- MgZnBiSbN₄ (Pc): DFT (PBEsol) computed minimum direct energy gap 1.454 eV